Computed values

TiAl7B4 [P-3m1]
functional: r²SCAN
magnetic moment: 0.00 μB per atom

cubic CaPtH₃ [Pm3̄m, cubic]
functional: PBEsol
logarithmically averaged phonon energy ħω_log: 57.0 meV
λ⟨ω²⟩: 2299 meV²